DFT results

Compound & Functional & d(Se-N), centre to ligand [angstrom] & IAO atomic charge at the Se center [e] & net atomic charge of the central selenium atom by Bader partitioning [e] \\
\hline
gaseous Se(NMe2) & PBE0-D3(BJ) & 1.782 & -0.02 & 0.21 \\
gaseous Se(NHtBu)2 & PBE0-D3(BJ) & 1.829 & 0.44 & 0.74 \\